Computed values

When a neutral Ag vacancy in AgSn5 (Fmmm) (24-atom cell) is calculated with PBEsol (remark: doubtful: the result may have an error that comes from the set-up or the analysis), the mean outward shift of the defect site's first shell of neighbours is -0.179 Å.

When Fe2Mo3Cr (Amm2) is calculated with PBEsol (remark: doubtful: the cell and its end members may not have kept one structure), the energy of mixing from Cr2Fe and Mo2Fe in the Fmmm structure is -13.94 meV/atom.

When a neutral Sr vacancy (16-fold site) in Sr5Al6 (P-6m2) (33-atom cell, Al-rich) is calculated with r2SCAN-L (remark: doubtful: it includes the strain energy of another functional's geometry), the defect formation energy is 0.71 eV.

When the point defect Al_Mg in Ag2MgBa2 (P4/mbm) (1 of 6 replaced) is calculated with HISS, the density of states within about 0.4 eV of the Fermi level is 0.593 states/eV per atom.

When TiSi (Cmcm) is calculated with BEEF-vdW, the density of states within about 0.4 eV of the Fermi level is 0.480 states/eV per atom.

We ran WC on a (10-11) film of Na2Li2PbSb2 (about 8 Å thick (on the ordered crystal's own axes), with Ag for the outermost Li) and found that its electron affinity is 3.34 eV.

We ran HISS on the point defect Ti_Cr in a sheet of CrI3 (1 of 8 replaced) and found that its calculated gap between filled and empty levels is 2.304 eV, its net spin moment of the cell is 22 μB and its largest spin moment on one atom is 3.355 μB.

When the (11-20) surface of Hf3NbN4 (R-3m) (7.9 Å film) is calculated with HISS, the work function is 3.55 eV.